## AlN(0001) with co-adsorbed H on surrounding sites, reaction C2H5* → H* + C2H4(g) (β-hydride elimination; the group's β H atom goes to a surface Al atom that is two bonds from its site) at two neighbouring top atoms (Al-C2H5 and Al-H), fractional H surface coverage 0.75, slab supercell with 1.00 nm² surface area per side
transition-state theory on ωB97M-V//r2SCAN+rVV10 results
remark: not checked against measurements; the products lie above the transition state
log10 of the rate coefficient for crossing the barrier, in s⁻¹, at 1100 °C: 10.4
log10 of the rate coefficient for crossing the barrier, in s⁻¹, at 1350 °C: 10.9
log10 of the rate coefficient for crossing the barrier, in s⁻¹, at 1600 °C: 11.3

## amorphous In2O3 (a-In2O3), O atom (bonded to 3 In at 2.03 to 2.15 Å) (the higher in coupling of 2 such), pristine, quenched model 7
HSE06 on r2SCAN geometries results
remark: such values missed their lab check; a learned potential made the glass
NQCC C_Q for ¹⁷O: 4.64 MHz

## Al2MgO4 spinel, interstitial lithium atom (Li_i), using elemental reference phases for the atomic chemical potentials
r2SCAN with HSE06 band edges results
remark: a lower state may be missing; not checked against measurements
E_form (EF at midgap): 0.36 eV
defect charge state q (EF at midgap): 1 e

## SiO2 on (001)-oriented Si, Si atom (bonded to 1 O at 1.61 Å, 1 H at 1.70 Å and 2 Si at 2.29 Å; bonded to the added H; 1.0 Å into the Si from the interface) at a regular Si-Si bond with added H (charge +1; 0.1 Å into the Si from the interface) in a stack
HSE06 ΔSCF results
remark: atoms' shifts narrowly missed their lab check; one small model of the interface; the passivant doesn't stay bonded at the defect; the named bond stays whole, and another breaks; the frozen core made Si's shifts 12% too large in test molecules
ΔEB(Si 2p) referenced to the mean EB inside the Si without the defect: 1.91 eV

## 4H-SiC, chlorine–titanium defect pair (ClC–TiSi), 4H polytype, charge +1, spin 1, on the quasi-cubic site of C and the quasi-cubic site of Si, about Cs symmetry, nucleus: Ti with 4 C at 1.96 to 2.38 Å, 1 Cl at 2.41 Å and 1 Si at 2.63 Å, part of the defect and with the most spin
r2SCAN on HSE06 geometries results
remark: transition-metal guests' couplings missed their lab check; the ground state is unsure; the orbital term is left out, and may be large; in a test radical the isotropic part was over 25% off the all-electron value
⁴⁷Ti anisotropic hyperfine coupling b (A∥ = a + 2b): 5.20 MHz

## wurtzite-structure AlN containing 8.33 at.% magnesium and 8.33 at.% zirconium relative to total cations, (0001) film, εxx = εyy = -2%, single SQS cell (Al40Mg4Zr4N48), lowest unconstrained switching pathway found, 48 f.u. switched
HSE06 on r2SCAN+rVV10 geometries results
remark: not checked against measurements
polarization switching barrier: 86.0 meV per formula unit

## amorphous In-Ga oxide (In:Ga = 2:1), In atom (neighbours O at 2.08, 2.10, 2.20 and 2.25 Å; H at 1.79 Å; nearest metal In at 3.17 Å; 1.79 Å from the defect) at interstitial H (charge -1; as H on metal; nearest metals In at 1.8 Å, In at 2.3 Å, Ga at 2.5 Å, In at 3.2 Å and Ga at 3.5 Å)
HSE06 ΔSCF on r2SCAN geometries results
remark: not checked against measurements; a learned potential made the glass; usually not the lowest form at this charge; without the cell's charged background, about 0.2 eV higher per unit of positive charge
XPS chemical shift ΔEb of the In 3d level relative to its mean in the defect-free film: -0.62 eV

## surface reaction P(CH3)2* → PCH3* + CH3* on η2 CuAl(001) (Al/Cu termination, b < c < a setting)
RPBE//rev-vdW-DF2 results
reaction barrier measured from the adsorbed reactant: 1.84 eV

## hexagonal HfB2 (P6/mmm, no. 191), vacancy-mediated migration of tungsten, occupying the Hf lattice site, associated with a missing Hf atom
optB86b-vdW on r2SCAN geometries results
remark: not checked against measurements; may not be converged with the cell's size
vacancy–solute binding energy, positive for attraction: 0.64 eV

## Mo(110)/wz-Al0.67Sc0.33N(0001)/Mo(110) heterostructure under short-circuit conditions, 8 cation planes thick, ordered alloy with zigzag chains of the rarer cation, bcc Mo strained to fit the film, abrupt single-domain model, with Sc in place of all the outermost cations at its top interface, polarized away from the top interface
PBEsol on r2SCAN+rVV10 geometries results
remark: not checked against measurements; carriers spilled into the film in r2SCAN+rVV10, so barriers and fields reflect a pinned band edge, not the interface
change in the top electron barrier on going from the stoichiometric to the off-stoichiometric interface: -1.28 eV

## α-quartz SiO2 (P3_221, no. 154), technetium dopant on a silicon site (TcSi), charge -1, spin 2, about C2 symmetry, nucleus: Tc with 4 O at 1.93 to 1.97 Å, part of the defect and with the most spin
DD-PBE0 on HSE06 geometries results
remark: not checked against measurements
e²qQ/h of ⁹⁹Tc: -60.7 MHz

## cubic ordered ZnSe0.25S0.75 (P-43m, no. 215), manganese dopant on a zinc site (MnZn), ordered structure, atoms exchanged with the bulk elements
rev-vdW-DF2 with HSE06 band edges results
remark: not checked against measurements
E_form (EF at midgap): 0.52 eV
defect charge state q (EF at midgap): 0.00 e